Relaxed structures from a DFT study of perovskite BaZrO3 with 2 La for Ba and 1 Ba vacancy in 8 formula units; lowest arrangement found, stress-free

They can include metastable forms, forms that only their symmetry keeps from distorting, and reference structures, such as a clean host or a free molecule. Many lattices were held, and may come from another functional. Learned potentials proposed many of the starting structures, and made any amorphous part.

A crystal, started in the perovskite structure (Ba5La2Zr8O24), loosely relaxed in PBEsol with the lattice free:
{"group": "P-4m2", "cell": {"a": 8.245, "c": 8.32}, "sites": [["Ba", "1d", 0, 0, 0.5], ["Ba", "2g", 0, 0.5, 0.0033], ["Ba", "2g", 0, 0.5, 0.4903], ["La", "1b", 0.5, 0.5, 0], ["La", "1c", 0.5, 0.5, 0.5], ["O", "4h", 0.2737, 0.2737, 0], ["O", "4i", 0.2701, 0.2701, 0.5], ["O", "4j", 0, 0.2299, 0.2697], ["O", "4j", 0, 0.2924, 0.7434], ["O", "4k", 0.2149, 0.5, 0.2462], ["O", "4k", 0.3122, 0.5, 0.748], ["Zr", "8l", 0.2491, 0.2497, 0.2478]]}

A crystal, started in the perovskite structure (Ba5La2Zr8O24), loosely relaxed in PBEsol with the lattice free:
{"group": "Amm2", "cell": {"a": 8.23, "b": 11.7, "c": 11.757}, "sites": [["Ba", "2b", 0.5, 0, 0.5035], ["Ba", "4d", 0, 0.246, 0.249], ["Ba", "4e", 0.5, 0.2447, 0.7501], ["La", "2a", 0, 0, 0.015], ["La", "2b", 0.5, 0, 0.993], ["O", "2a", 0, 0, 0.2527], ["O", "2a", 0, 0, 0.7974], ["O", "2b", 0.5, 0, 0.2083], ["O", "2b", 0.5, 0, 0.7269], ["O", "4d", 0, 0.2236, 0.9722], ["O", "4e", 0.5, 0.2419, 0.0238], ["O", "8f", 0.2185, 0.1176, 0.1178], ["O", "8f", 0.2359, 0.1343, 0.635], ["O", "8f", 0.2783, 0.1307, 0.3697], ["O", "8f", 0.2928, 0.1163, 0.8839], ["Zr", "4c", 0.2462, 0, 0.7503], ["Zr", "4c", 0.2498, 0, 0.2526], ["Zr", "8f", 0.2474, 0.2487, 0.5004]]}

A crystal, started in the perovskite structure (Ba5La2Zr8O24), loosely relaxed in PBEsol with the lattice free:
{"group": "Pm", "cell": {"a": 8.278, "b": 8.253, "c": 8.303, "beta": 90.1}, "sites": [["Ba", "1a", 0.0014, 0, 0.5072], ["Ba", "1a", 0.5, 0, 0.0002], ["Ba", "1b", 0.0017, 0.5, 0.4982], ["Ba", "1b", 0.0041, 0.5, 0.0075], ["Ba", "1b", 0.5014, 0.5, 0.5071], ["La", "1a", 0.4837, 0, 0.5228], ["La", "1b", 0.5168, 0.5, 0.0296], ["O", "1a", 0.2406, 0, 0.7537], ["O", "1a", 0.3047, 0, 0.2548], ["O", "1a", 0.6993, 0, 0.2945], ["O", "1a", 0.7546, 0, 0.7149], ["O", "1b", 0.2282, 0.5, 0.2692], ["O", "1b", 0.2757, 0.5, 0.7322], ["O", "1b", 0.7025, 0.5, 0.7858], ["O", "1b", 0.7667, 0.5, 0.2231], ["O", "2c", 0.0016, 0.2349, 0.2557], ["O", "2c", 0.2589, 0.2255, 0.5014], ["O", "2c", 0.2829, 0.2836, 0.002], ["O", "2c", 0.4991, 0.2121, 0.7285], ["O", "2c", 0.5022, 0.2946, 0.2519], ["O", "2c", 0.7198, 0.2448, 0.0033], ["O", "2c", 0.7534, 0.2784, 0.5029], ["O", "2c", 0.999, 0.2805, 0.7505], ["Zr", "2c", 0.2478, 0.2502, 0.7581], ["Zr", "2c", 0.251, 0.2472, 0.2511], ["Zr", "2c", 0.7506, 0.2481, 0.7565], ["Zr", "2c", 0.7523, 0.2449, 0.2548]]}

A crystal, started in the perovskite structure (Ba5La2Zr8O24), loosely relaxed in PBEsol with the lattice free:
{"group": "Pm", "cell": {"a": 8.251, "b": 8.248, "c": 8.324, "beta": 90.03}, "sites": [["Ba", "1a", 0.499, 0, 0.9992], ["Ba", "1a", 0.9994, 0, 0.4996], ["Ba", "1b", 0.4992, 0.5, 0.5034], ["Ba", "1b", 0.9991, 0.5, 0.488], ["Ba", "1b", 0.9995, 0.5, 0.0032], ["La", "1a", 0.497, 0, 0.521], ["La", "1b", 0.5006, 0.5, 0.0169], ["O", "1a", 0.2362, 0, 0.7264], ["O", "1a", 0.3051, 0, 0.2757], ["O", "1a", 0.6937, 0, 0.2799], ["O", "1a", 0.762, 0, 0.7219], ["O", "1b", 0.2228, 0.5, 0.2405], ["O", "1b", 0.2996, 0.5, 0.7661], ["O", "1b", 0.6978, 0.5, 0.7706], ["O", "1b", 0.7748, 0.5, 0.2355], ["O", "2c", 0.2539, 0.2574, 0.499], ["O", "2c", 0.2798, 0.2593, 0.999], ["O", "2c", 0.4993, 0.2053, 0.7261], ["O", "2c", 0.4994, 0.2995, 0.2447], ["O", "2c", 0.7191, 0.2553, 0.9989], ["O", "2c", 0.7463, 0.2634, 0.4991], ["O", "2c", 0.9992, 0.2893, 0.746], ["O", "2c", 0.9993, 0.2299, 0.2537], ["Zr", "2c", 0.2473, 0.2496, 0.7533], ["Zr", "2c", 0.2491, 0.2467, 0.2485], ["Zr", "2c", 0.7494, 0.2465, 0.2488], ["Zr", "2c", 0.751, 0.2492, 0.753]]}

A crystal, started in the perovskite structure (Ba5La2Zr8O24), relaxed in PBEsol with the lattice free:
{"group": "Pm", "cell": {"a": 8.258, "b": 8.265, "c": 8.296, "beta": 90.02}, "sites": [["Ba", "1a", 0.502, 0, 0.4938], ["Ba", "1a", 0.9922, 0, 0.4933], ["Ba", "1b", 0.0104, 0.5, 0.0025], ["Ba", "1b", 0.4949, 0.5, 0.0079], ["Ba", "1b", 0.4994, 0.5, 0.4962], ["La", "1a", 0.4877, 0, 0.9881], ["La", "1a", 0.9787, 0, 0.9847], ["O", "1a", 0.2259, 0, 0.7965], ["O", "1a", 0.2954, 0, 0.2146], ["O", "1a", 0.7288, 0, 0.2703], ["O", "1a", 0.7845, 0, 0.7365], ["O", "1b", 0.2372, 0.5, 0.2537], ["O", "1b", 0.2785, 0.5, 0.743], ["O", "1b", 0.7261, 0.5, 0.7823], ["O", "1b", 0.767, 0.5, 0.2078], ["O", "2c", 0.0009, 0.2053, 0.2145], ["O", "2c", 0.2452, 0.2152, 0.5013], ["O", "2c", 0.2738, 0.2616, 0.0012], ["O", "2c", 0.4989, 0.21, 0.7536], ["O", "2c", 0.5016, 0.2729, 0.2611], ["O", "2c", 0.7281, 0.1978, 0.0004], ["O", "2c", 0.7497, 0.2578, 0.5011], ["O", "2c", 0.9985, 0.25, 0.7932], ["Zr", "2c", 0.245, 0.2513, 0.7482], ["Zr", "2c", 0.2477, 0.25, 0.2503], ["Zr", "2c", 0.7497, 0.2524, 0.7476], ["Zr", "2c", 0.7514, 0.2512, 0.2501]]}

A crystal, started in the perovskite structure (Ba5La2Zr8O24), relaxed in r2SCAN+rVV10 with the lattice free:
{"group": "Pm", "cell": {"a": 8.294, "b": 8.293, "c": 8.317, "beta": 90.09}, "sites": [["Ba", "1a", 0.0068, 0, 0.5039], ["Ba", "1a", 0.4971, 0, 0.5042], ["Ba", "1b", 0.5008, 0.5, 0.5041], ["Ba", "1b", 0.5049, 0.5, 0.9942], ["Ba", "1b", 0.9911, 0.5, 0.9989], ["La", "1a", 0.015, 0, 0.0124], ["La", "1a", 0.5072, 0, 0.0076], ["O", "1a", 0.2228, 0, 0.2638], ["O", "1a", 0.2721, 0, 0.7321], ["O", "1a", 0.7112, 0, 0.7888], ["O", "1a", 0.7689, 0, 0.2035], ["O", "1b", 0.2358, 0.5, 0.7894], ["O", "1b", 0.2703, 0.5, 0.2177], ["O", "1b", 0.7242, 0.5, 0.2587], ["O", "1b", 0.7612, 0.5, 0.743], ["O", "2c", 0.0011, 0.2459, 0.212], ["O", "2c", 0.2525, 0.258, 0.4991], ["O", "2c", 0.2677, 0.2006, 0.9996], ["O", "2c", 0.499, 0.268, 0.7439], ["O", "2c", 0.5008, 0.2155, 0.2435], ["O", "2c", 0.7333, 0.2646, 0.9989], ["O", "2c", 0.7525, 0.2152, 0.4988], ["O", "2c", 0.9995, 0.2065, 0.7823], ["Zr", "2c", 0.2481, 0.2514, 0.7493], ["Zr", "2c", 0.2493, 0.2525, 0.2524], ["Zr", "2c", 0.7527, 0.2506, 0.7492], ["Zr", "2c", 0.7541, 0.2516, 0.2518]]}

A crystal, started in the perovskite structure (Ba5La2Zr8O24), relaxed in LDA with the lattice free:
{"group": "Pm", "cell": {"a": 8.194, "b": 8.205, "c": 8.238, "beta": 90.09}, "sites": [["Ba", "1a", 0.5024, 0, 0.4939], ["Ba", "1a", 0.9921, 0, 0.4934], ["Ba", "1b", 0.011, 0.5, 0.0023], ["Ba", "1b", 0.4947, 0.5, 0.0082], ["Ba", "1b", 0.4998, 0.5, 0.4964], ["La", "1a", 0.4887, 0, 0.9891], ["La", "1a", 0.9801, 0, 0.9847], ["O", "1a", 0.2244, 0, 0.7965], ["O", "1a", 0.296, 0, 0.2147], ["O", "1a", 0.7268, 0, 0.2691], ["O", "1a", 0.7857, 0, 0.7364], ["O", "1b", 0.2368, 0.5, 0.2532], ["O", "1b", 0.2805, 0.5, 0.7431], ["O", "1b", 0.7249, 0.5, 0.7825], ["O", "1b", 0.7674, 0.5, 0.2062], ["O", "2c", 0.0007, 0.204, 0.2144], ["O", "2c", 0.2455, 0.214, 0.5012], ["O", "2c", 0.2738, 0.2612, 0.0012], ["O", "2c", 0.4987, 0.2085, 0.7538], ["O", "2c", 0.5014, 0.2739, 0.261], ["O", "2c", 0.7278, 0.1976, 0.0002], ["O", "2c", 0.7489, 0.257, 0.5009], ["O", "2c", 0.9984, 0.2507, 0.7942], ["Zr", "2c", 0.2452, 0.2511, 0.7481], ["Zr", "2c", 0.2476, 0.2498, 0.2507], ["Zr", "2c", 0.7496, 0.2524, 0.7479], ["Zr", "2c", 0.7516, 0.2514, 0.2498]]}
